Crystal	Symmetry	Theory	Remark	Result
Al(100)/Th(100) interface	-	r2SCAN+rVV10	-	interfacial work of separation 2.41 J/m²; minimum atom–atom distance between film and substrate 2.93 Å; work function difference (Al minus Th) 0.637 eV
V6C5	P3112	r²SCAN	-	heat of formation -0.66 eV atom⁻¹
Ru(0001) coating on Al-ended LiAlO2(101)	-	r2SCAN+rVV10 with HSE06 band edges	-	n-SBH 3.44 eV
F-43m AlP(110) on P-6m2 InSe(0001), fit 2	-	r2SCAN+rVV10	-	interfacial work of separation 0.199 J/m²; minimum atom–atom distance between film and substrate 3.56 Å; dipole potential step across the interface 0.0252 eV
InAs(110)/Xe(110) interface	-	r2SCAN+rVV10	-	interfacial work of separation 0.210 J/m²; minimum atom–atom distance between film and substrate 3.66 Å; dipole potential step across the interface 0.481 eV
HfGe2 on CdSe(000-1)	-	r²SCAN	-	interface energy -0.383 J/m²
BaZnO2(0001) covered by TaN(10-10) (P-62m)	-	r2SCAN+rVV10 with HSE06 band edges	this method failed a lab check: a barrier's change between two metals on one substrate	n-SBH 0.545 eV; p-SBH 3.44 eV
NdCd(111)/TiS2(0001) interface	-	r2SCAN+rVV10	-	minimum atom–atom distance between film and substrate 2.67 Å; dipole potential step across the interface -3.47 eV
BaSnO3(110) covered by BiFeO3(11-20)	-	r2SCAN+rVV10 with HSE06 band edges	-	valence band discontinuity ΔEv (positive if higher in BiFeO3) 1.07 eV; conduction band discontinuity ΔEc (positive if higher in BiFeO3) 1.86 eV
cubic CdSe(110) covered by ZrSiO4(100)	-	r2SCAN+rVV10 with HSE06 band edges	-	valence band discontinuity ΔEv (positive if higher in ZrSiO4) -2.79 eV; conduction band discontinuity ΔEc (positive if higher in ZrSiO4) 2.31 eV
Fe(110) coating on S-ended Ti2SC(0001)	-	r2SCAN+rVV10	-	interfacial work of separation 2.94 J/m²; work of adhesion (capped at twice the metal surface energy) 2.94 J/m²; Young contact angle θY 88.1 °; interfacial distance 1.95 Å
Cmcm NbB(001) on Pnma MoGe2(100)	-	r2SCAN+rVV10	-	interfacial work of separation 3.90 J/m²; minimum atom–atom distance between film and substrate 2.20 Å; work function difference (NbB minus MoGe2) -1.41 eV